Calculated properties

formula  space group  case  experiment  functional  remark  result
monoclinic HfO<sub>2</sub>  No. 14  silicon at the hafnium position adjacent to lutetium at the hafnium position, charge -1, C1 symmetry, local vibrational mode: the 2nd highest of 2, mainly a stretch of O-Si  -  RPBE at r²SCAN's lattice  its lab check passed, but had no case like this; may lie within the host's longitudinal optical band  vibrational frequency in the harmonic approximation 840 cm^-1
bare TiN(100) slab  -  reaction NMe3 → C3H8N* + H* (by C-H scission, on the surface's metal atoms; NMe3 = trimethylamine), 1.16 nm² supercell, gas pressure 10 Pa  -  transition-state theory on optB88-vdW//r²SCAN+rVV10  r2SCAN+rVV10 missed its lab check on sticking probabilities; assumes that the H is carried off  log₁₀ of the net reaction rate per surface site (s⁻¹) at 150 °C, side reactions ignored -8.9; log₁₀ of the net reaction rate per surface site (s⁻¹) at 250 °C, side reactions ignored -7.2; log₁₀ of the net reaction rate per surface site (s⁻¹) at 350 °C, side reactions ignored -6.1; log₁₀ of the net reaction rate per surface site (s⁻¹) at 450 °C, side reactions ignored -5.2
vacant O site near the boundary between non-crystalline HfO<sub>2</sub> and non-crystalline SiO<sub>2</sub>  -  2.7 Å into the amorphous HfO2 from interface 1, total charge +1, reaction: H in the O vacancy → the vacancy + H on a nearby anion  -  HSE06  one path at one site in one model; not checked against measurements  forward barrier height 3.09 eV; reverse reaction barrier 0.28 eV; E<sub>FS</sub> − E<sub>IS</sub> 2.81 eV
the reaction CH3C* → CH3* + C* on Rh(111)  -  -  -  harmonic transition-state theory on optB88-vdW//rev-vdW-DF2  the same calculation in rev-vdW-DF2 missed its lab check on barriers  200 °C forward rate constant, log10(k/s⁻¹) -4.5; 300 °C forward rate constant, log10(k/s⁻¹) -1.3; 400 °C forward rate constant, log10(k/s⁻¹) 0.9; common logarithm of the rate constant of the back reaction in s⁻¹ per site, at 300 °C and unit coverages 6.7
Ru  No. 194  (2-1-10) slab, miscut from (10-10), no reconstruction, short first interlayer spacing on the terrace, second-lowest-energy step-edge termination (PBEsol), minimum coordination number 5 at Ru  Ru (hexagonal close packed, P63/mmc): work function 4.71 eV  r²SCAN+rVV10 on rescaled PBEsol geometries  not checked against measurements  vacuum work function 4.21 eV
alpha-quartz O<sub>2</sub>Si  -  hydrogen in an interstitial position adjacent to gallium at the silicon position, charge 0, atom: Ga with 4 O at 1.77 to 1.99 Å, part of the defect  -  r²SCAN ΔSCF  such values missed their lab check, which had only other elements  Ga 2p XPS chemical shift vs. Ga on the Si site (q = -1) 1.75 eV; initial-state component of the Ga 2p XPS chemical shift, referenced to gallium substituting for silicon in the -1 charge state 1.75 eV; final-state contribution to the Ga 2p core-level shift relative to Ga on the Si site in charge state -1 0.00 eV
CF<sub>2</sub>C(O)CHC(CF<sub>3</sub>)O* on Cu(111)  -  -  -  RPBE//rev-vdW-DF2  the same calculation in rev-vdW-DF2 missed its lab check  reaction energy of formation from gaseous H<sub>2</sub>O, CH<sub>4</sub>, HF and H<sub>2</sub> 12.66 eV
gas-phase dissociation GaCl3(AsH3)⁺ (in loosely held pieces) → GaCl2(AsH3) + Cl⁺  -  -  -  ωB97M-V//ωB97X-D3(BJ)  not checked against measurements; DFT may falsely share the charge between the ion's pieces  D(0 K) 7.69 eV
beta-N<sub>4</sub>Si<sub>3</sub>  No. 176  germanium at the silicon position adjacent to carbon at the nitrogen position, charge -1, on the N site with 3 Si at 1.73 to 1.74 Å, atom: C with 2 Si at 1.73 Å and 1 Ge at 1.80 Å, part of the defect  -  r2SCAN  -  C Bader charge q (ground state) -2.41 e
Σ27 (115)[1-10] symmetric tilt grain boundary in rock-salt HfN  -  -  -  r2SCAN  -  radius of the largest interstitial hole, to the nearest nucleus 2.18 angstrom
ZnO (wurtzite), Mg content 16.7% of cation sites  -  (0001) monodomain film, in-plane biaxial strain +1%, a single quasi-random Zn<sub>40</sub>Mg<sub>8</sub>O<sub>48</sub> configuration  -  LDA  not checked against measurements  piezoelectric tensor component e<sub>33</sub> 1.53 C m⁻²; piezoelectric tensor component e<sub>31</sub> -0.61 C m⁻²; piezoelectric tensor component e<sub>15</sub> -0.47 C m⁻²; e31,f -1.49 C m⁻²
clean (110) surface of NiAl  -  surface Al atom (bonded to 6 Ni and 4 Al, and to C of the adsorbate; 0.1 Å above the adsorbate-free surface's top heavy atom; one of 2 alike) beside intact adsorbed thiophene, at a coverage of 1.08/nm²  -  PBEsol ΔSCF on r²SCAN+rVV10 geometries  its lab check passed, but had no case like this; its calibration, in a metal, may not carry over  binding energy E<sub>b</sub> of the aluminum 2p3/2 level with respect to the Fermi energy after calibration to one experimental line 72.52 eV